DFT results

Calculations on substitutional C complexed with Cu at an interstitial site in c-Si (μ_tot(q = 0) = 1 μB, μ_tot(q = -1) = 0 μB, q = 0 in a metastable atomic configuration) with r²SCAN (remark: one charge is never the lowest (negative U); the pair isn't bound at some charges; one vibration describes it poorly; from an extrapolated curve; such barriers missed their lab check, and real ones can be far lower) yield a classical capture barrier from the configuration-coordinate curves (hole capture at charge -1) of 0.15 eV. Calculations on antisite Ga on the N sublattice in hexagonal GaN (total magnetic moment 0 μB for q = +4 and 1 μB for q = +3) with HSE06 (remark: one charge is never the lowest (negative U); from an extrapolated curve; such barriers missed their lab check, and real ones can be far lower) yield a classical capture barrier from the configuration-coordinate curves (electron capture at charge +4) of 0.91 eV. With HSE06, we obtain for Nb substituting for Hf complexed with a missing O atom in monoclinic HfO2 (space group P2_1/c, no. 14) (O sublattice position coordinated by 4 Hf atoms, mean separation 2.20 Å, total spin magnetization 1 μB (charge state 0), 2 μB (charge state -1)) (remark: such barriers missed their lab check, and real ones can be far lower) a classical capture barrier from the configuration-coordinate curves (electron capture at charge 0) of 0.03 eV and a Marcus capture barrier (electron capture at charge 0) of 0.03 eV. With HISS, we obtain for Ge substituting for Si complexed with a missing N atom in beta-Si3N4 (nitrogen site having 3 silicon neighbours, mean distance 1.74 Å, excess of spin-up over spin-down worth 1 μB at charge -2 and 0 μB at charge -3, charge -2 relaxed to a metastable form) (remark: it has rearranged away from the named sites; the carrier changes its orbital on the way; such barriers missed their lab check, and real ones can be far lower) a classical capture barrier from the configuration-coordinate curves (electron capture at charge -2) of 0.17 eV and a Marcus capture barrier (electron capture at charge -2) of 0.17 eV.